First-principles data

| Compound | Space group | Method | Product λ⟨ω²⟩ of EPC constant and mean square phonon frequency in r2SCAN, with any SOC correction [meV²] | Logarithmic average phonon frequency ω_log in r2SCAN, including any spin-orbit correction [meV] |
|---|---|---|---|---|
| YPt2In | P63/mmc | Eliashberg theory (on r²SCAN's linear response, with PBEsol's spin-orbit correction) | 73 | 10.5 |